First-principles data

* low-density non-crystalline InGaZnO<sub>4</sub> (mass density 4.75 g/cm³), Ga atom (neighbours O at 1.79, 1.82, 1.83 and 1.85 Å; nearest metal Ga at 2.91 Å; 4.41 Å from the defect) at an O vacancy holding one H (charge 0; as H on metal; the missing O was bonded to 2 In and 1 Ga; nearest metals Ga at 1.8 Å, In at 2.3 Å, Zn at 2.9 Å, In at 3.0 Å and Ga at 3.1 Å): LAK on r²SCAN geometries (remark: not checked against measurements; a learned potential made the glass; the isotropic part lacks core polarization; this form is never the stable one in HSE06) isotropic hyperfine parameter for ⁶⁹Ga 61.7 MHz, smallest-magnitude principal value of the ⁶⁹Ga hyperfine tensor 57.7 MHz, principal ⁶⁹Ga hyperfine coupling constant of intermediate magnitude 58.0 MHz, ⁶⁹Ga hyperfine principal value (largest in magnitude) 69.6 MHz
* amorphous Ga-Zn oxide (Ga:Zn = 1:1), metal with the most spin at an O vacancy holding one H (charge 0; with one electron trapped on metals): HSE06 on r²SCAN geometries (remark: not checked against measurements; a learned potential made the glass; this method's Ga and In couplings were 30 to 70% too small in two measured radicals; the isotropic part lacks core polarization; such forms are almost never the stable ones; some sites may ionize in a larger cell) isotropic ⁶⁹Ga hyperfine coupling, mean over 24 sites where that is Ga 2402 MHz, lowest isotropic hyperfine coupling of gallium-69 over 24 sites where that is Ga 693 MHz, highest isotropic hyperfine coupling of gallium-69 over 24 sites where that is Ga 4383 MHz, scatter (1σ) of the isotropic ⁶⁹Ga hyperfine coupling over 24 sites where that is Ga 992 MHz
* amorphous In-Ga-Zn oxide (In:Ga:Zn = 1:3:2), Ga atom (neighbours O at 1.86, 1.88, 1.88 and 1.94 Å; nearest metal Ga at 3.04 Å; 3.99 Å from the defect) at an O vacancy with one H 3.6 Å away (charge 0; as H on metal; the missing O was bonded to 1 Ga and 3 Zn; the metals nearest to the vacant site are Zn at 1.4 Å, Ga at 1.8 Å, Ga at 3.2 Å, Zn at 3.4 Å and Ga at 3.6 Å): LAK on r²SCAN geometries (remark: not checked against measurements; a learned potential made the glass; the isotropic part lacks core polarization; this form is never the stable one in HSE06) isotropic hyperfine parameter for ⁶⁹Ga 45.6 MHz, smallest-magnitude principal value of the ⁶⁹Ga hyperfine tensor 43.5 MHz, principal ⁶⁹Ga hyperfine coupling constant of intermediate magnitude 43.9 MHz, ⁶⁹Ga hyperfine principal value (largest in magnitude) 49.2 MHz
* Ga<sub>2</sub>O<sub>3</sub> in the amorphous state, Ga atom (neighbours O at 1.85, 1.87, 1.89 and 2.06 Å; nearest metal Ga at 2.61 Å; 5.06 Å from the defect) at an O vacancy holding one H (charge 0; as H on metal; the missing O was bonded to 3 Ga; nearest metals Ga at 1.5 Å, Ga at 2.0 Å, Ga at 3.0 Å, Ga at 3.2 Å and Ga at 3.3 Å): r2SCAN (remark: not checked against measurements; a learned potential made the glass; this method's Ga and In couplings were 30 to 70% too small in two measured radicals; the isotropic part lacks core polarization; this form is never the stable one in HSE06) isotropic hyperfine parameter for ⁶⁹Ga 1059 MHz, smallest-magnitude principal value of the ⁶⁹Ga hyperfine tensor 1020 MHz, principal ⁶⁹Ga hyperfine coupling constant of intermediate magnitude 1024 MHz, ⁶⁹Ga hyperfine principal value (largest in magnitude) 1132 MHz
* amorphous indium gallium zinc oxide with an atomic ratio of In:Ga:Zn = 1:3:6, Ga atom (neighbours O at 1.87, 1.89, 1.93, 1.99 and 2.01 Å; nearest metal Zn at 2.80 Å; 3.84 Å from the defect) at an O vacancy holding one H (charge 0; as H on metal; the missing O was bonded to 2 Ga and 1 Zn; nearest metals Ga at 1.7 Å, Zn at 2.0 Å, Ga at 2.3 Å, Zn at 3.2 Å and Ga at 3.3 Å): r2SCAN (remark: not checked against measurements; a learned potential made the glass; this method's Ga and In couplings were 30 to 70% too small in two measured radicals; the isotropic part lacks core polarization; this form is never the stable one in HSE06) isotropic hyperfine parameter for ⁶⁹Ga 72.2 MHz, smallest-magnitude principal value of the ⁶⁹Ga hyperfine tensor 68.6 MHz, principal ⁶⁹Ga hyperfine coupling constant of intermediate magnitude 69.1 MHz, ⁶⁹Ga hyperfine principal value (largest in magnitude) 78.8 MHz
* amorphous Ga-Zn mixed oxide with a molar Ga-to-Zn ratio of 1:2, Ga atom (neighbours O at 1.86, 1.88, 1.89, 1.94 and 2.14 Å; nearest metal Zn at 2.94 Å; 4.63 Å from the defect) at an O vacancy holding one H (charge 0; as H on metal; the missing O was bonded to 3 Ga; nearest metals Ga at 1.7 Å, Ga at 1.9 Å, Ga at 2.3 Å, Zn at 3.4 Å and Zn at 3.7 Å): r2SCAN (remark: not checked against measurements; a learned potential made the glass; it may ionize in a larger cell; this method's Ga and In couplings were 30 to 70% too small in two measured radicals; the isotropic part lacks core polarization; this form is never the stable one in HSE06) isotropic hyperfine parameter for ⁶⁹Ga 157 MHz, smallest-magnitude principal value of the ⁶⁹Ga hyperfine tensor 153 MHz, principal ⁶⁹Ga hyperfine coupling constant of intermediate magnitude 153 MHz, ⁶⁹Ga hyperfine principal value (largest in magnitude) 165 MHz
* amorphous In-Ga mixed oxide with a molar In-to-Ga ratio of 1:2, Ga atom (neighbours O at 1.86, 1.91, 1.93 and 1.97 Å; nearest metal In at 3.08 Å; 2.0 Å from the defect) at an O vacancy (charge +1; the missing O was bonded to 1 In and 2 Ga; nearest metals Ga at 2.0 Å, In at 2.0 Å, Ga at 2.5 Å, Ga at 3.0 Å and Ga at 3.4 Å): HSE06 on r²SCAN geometries (remark: not checked against measurements; a learned potential made the glass; this method's Ga and In couplings were 30 to 70% too small in two measured radicals; the isotropic part lacks core polarization; this form is never the stable one in HSE06) isotropic hyperfine parameter for ⁶⁹Ga 253 MHz, smallest-magnitude principal value of the ⁶⁹Ga hyperfine tensor 238 MHz, principal ⁶⁹Ga hyperfine coupling constant of intermediate magnitude 240 MHz, ⁶⁹Ga hyperfine principal value (largest in magnitude) 281 MHz
* amorphous Ga-Zn oxide (Ga:Zn = 2:1), Ga atom (neighbours O at 1.92, 1.92, 1.94 and 2.04 Å; H at 1.67 Å; nearest metal Ga at 2.72 Å; 1.67 Å from the defect) at an O vacancy holding one H (charge 0; as H on metal; the missing O was bonded to 2 Ga and 2 Zn; nearest metals Ga at 1.8 Å, Ga at 2.0 Å, Zn at 2.1 Å, Zn at 2.7 Å and Zn at 2.8 Å): HSE06 on r²SCAN geometries (remark: not checked against measurements; a learned potential made the glass; this method's Ga and In couplings were 30 to 70% too small in two measured radicals; the isotropic part lacks core polarization; this form is never the stable one in HSE06) isotropic hyperfine parameter for ⁶⁹Ga -86.0 MHz, smallest-magnitude principal value of the ⁶⁹Ga hyperfine tensor -67.0 MHz, principal ⁶⁹Ga hyperfine coupling constant of intermediate magnitude -93.0 MHz, ⁶⁹Ga hyperfine principal value (largest in magnitude) -98.0 MHz
* amorphous Ga-Zn mixed oxide with a molar Ga-to-Zn ratio of 1:5, Ga atom (neighbours O at 1.86, 1.87 and 1.88 Å; nearest metal Zn at 2.68 Å; 1.86 Å from the defect) with the most spin in its sphere at an O vacancy holding one H (charge 0; as H on metal; the missing O was bonded to 1 Ga and 3 Zn; nearest metals Zn at 1.6 Å, Ga at 1.9 Å, Zn at 2.3 Å, Zn at 2.3 Å and Ga at 3.2 Å): LAK on r²SCAN geometries (remark: not checked against measurements; a learned potential made the glass; it may ionize in a larger cell; the isotropic part lacks core polarization; this form is never the stable one in HSE06) isotropic hyperfine parameter for ⁶⁹Ga 2822 MHz, smallest-magnitude principal value of the ⁶⁹Ga hyperfine tensor 2751 MHz, principal ⁶⁹Ga hyperfine coupling constant of intermediate magnitude 2755 MHz, ⁶⁹Ga hyperfine principal value (largest in magnitude) 2959 MHz
* amorphous indium gallium zinc oxide with an atomic ratio of In:Ga:Zn = 1:4:1, Ga atom (neighbours O at 1.84, 1.86 and 1.87 Å; nearest metal Zn at 2.92 Å; 1.92 Å from the defect) with the most spin in its sphere at an O vacancy holding one H (charge 0; as H on metal; the missing O was bonded to 1 In and 2 Ga; nearest metals Ga at 1.7 Å, Ga at 1.9 Å, In at 2.4 Å, Ga at 3.4 Å and Zn at 3.5 Å): LAK on r²SCAN geometries (remark: not checked against measurements; a learned potential made the glass; it may ionize in a larger cell; the isotropic part lacks core polarization; this form is never the stable one in HSE06) isotropic hyperfine parameter for ⁶⁹Ga 3144 MHz, smallest-magnitude principal value of the ⁶⁹Ga hyperfine tensor 3063 MHz, principal ⁶⁹Ga hyperfine coupling constant of intermediate magnitude 3064 MHz, ⁶⁹Ga hyperfine principal value (largest in magnitude) 3303 MHz
* amorphous In-Ga mixed oxide with a molar In-to-Ga ratio of 1:5, Ga atom (neighbours O at 1.79, 1.88 and 1.90 Å; nearest metal Ga at 2.96 Å; 2.49 Å from the defect) with the most spin in its sphere at an O vacancy holding one H (charge 0; as H on metal; the missing O was bonded to 4 Ga; nearest metals Ga at 1.9 Å, Ga at 2.1 Å, Ga at 2.5 Å, Ga at 2.5 Å and Ga at 2.6 Å): HSE06 on r²SCAN geometries (remark: not checked against measurements; a learned potential made the glass; it may ionize in a larger cell; this method's Ga and In couplings were 30 to 70% too small in two measured radicals; the isotropic part lacks core polarization; this form is never the stable one in HSE06) isotropic hyperfine parameter for ⁶⁹Ga 2599 MHz, smallest-magnitude principal value of the ⁶⁹Ga hyperfine tensor 2520 MHz, principal ⁶⁹Ga hyperfine coupling constant of intermediate magnitude 2523 MHz, ⁶⁹Ga hyperfine principal value (largest in magnitude) 2755 MHz
* amorphous In-Ga mixed oxide with a molar In-to-Ga ratio of 3:1, metal with the most spin at an O vacancy (charge +1): HSE06 on r²SCAN geometries (remark: not checked against measurements; a learned potential made the glass; this method's Ga and In couplings were 30 to 70% too small in two measured radicals; the isotropic part lacks core polarization; such forms are almost never the stable ones; some sites may ionize in a larger cell) isotropic ⁶⁹Ga hyperfine coupling, mean over 10 sites where that is Ga 1609 MHz, lowest isotropic hyperfine coupling of gallium-69 over 10 sites where that is Ga 977 MHz, highest isotropic hyperfine coupling of gallium-69 over 10 sites where that is Ga 2331 MHz, scatter (1σ) of the isotropic ⁶⁹Ga hyperfine coupling over 10 sites where that is Ga 448 MHz
* amorphous Ga-Zn oxide (Ga:Zn = 5:1), Ga atom (neighbours O at 1.82, 1.83, 1.88 and 1.96 Å; nearest metal Zn at 2.86 Å; 4.6 Å from the defect) at an O vacancy (charge +1; the missing O was bonded to 3 Ga; nearest metals Ga at 1.5 Å, Ga at 1.7 Å, Ga at 3.0 Å, Ga at 3.2 Å and Ga at 3.6 Å): LAK on r²SCAN geometries (remark: not checked against measurements; a learned potential made the glass; the isotropic part lacks core polarization; this form is never the stable one in HSE06) isotropic hyperfine parameter for ⁶⁹Ga 28.4 MHz, smallest-magnitude principal value of the ⁶⁹Ga hyperfine tensor 24.7 MHz, principal ⁶⁹Ga hyperfine coupling constant of intermediate magnitude 25.5 MHz, ⁶⁹Ga hyperfine principal value (largest in magnitude) 35.0 MHz
* amorphous indium gallium zinc oxide with an atomic ratio of In:Ga:Zn = 1:1:2, Ga atom (neighbours O at 1.84, 1.84, 1.88 and 2.11 Å; H at 1.90 Å; nearest metal Zn at 2.94 Å; 1.9 Å from the defect) at an O vacancy holding one H (charge 0; as H on metal; the missing O was bonded to 1 In, 1 Ga and 2 Zn; nearest metals In at 1.6 Å, Zn at 2.3 Å, Zn at 2.4 Å, Ga at 2.4 Å and Ga at 3.5 Å): LAK on r²SCAN geometries (remark: not checked against measurements; a learned potential made the glass; the isotropic part lacks core polarization; this form is never the stable one in HSE06) isotropic hyperfine parameter for ⁶⁹Ga 83.0 MHz, smallest-magnitude principal value of the ⁶⁹Ga hyperfine tensor 68.0 MHz, principal ⁶⁹Ga hyperfine coupling constant of intermediate magnitude 70.0 MHz, ⁶⁹Ga hyperfine principal value (largest in magnitude) 110 MHz
* amorphous In-Ga-Zn oxide (In:Ga:Zn = 2:3:1), Ga atom (neighbours O at 1.86, 1.86 and 1.88 Å; nearest metal Ga at 2.82 Å; 1.63 Å from the defect) with the most spin in its sphere at an O vacancy with one H 2.3 Å away (charge 0; as H on metal; the missing O was bonded to 2 Ga and 1 Zn; the metals nearest to the vacant site are Ga at 1.6 Å, Zn at 2.6 Å, Ga at 2.9 Å, Zn at 3.4 Å and Ga at 3.4 Å): HSE06 on r²SCAN geometries (remark: not checked against measurements; a learned potential made the glass; this method's Ga and In couplings were 30 to 70% too small in two measured radicals; the isotropic part lacks core polarization; this form is never the stable one in HSE06) isotropic hyperfine parameter for ⁶⁹Ga 3479 MHz, smallest-magnitude principal value of the ⁶⁹Ga hyperfine tensor 3395 MHz, principal ⁶⁹Ga hyperfine coupling constant of intermediate magnitude 3396 MHz, ⁶⁹Ga hyperfine principal value (largest in magnitude) 3645 MHz